Simulation summary

Crystal  Space group  Functional  Density of states at the Fermi energy [per eV per atom]
Zr2PtCu  P2_1/m  r²SCAN  0.69
CaMg4Ga  Pmma  r²SCAN  0.35